Simulation summary

Calculations on the Ru-Pt compound RuPt3 in No. 123 with r2SCAN meta-GGA yield a bulk modulus of 286 GPa.